| crystal | symmetry | theory | modulus of elasticity [GPa] |
|---|---|---|---|
| Be4P6N12S | I-43m | r²SCAN | 277 |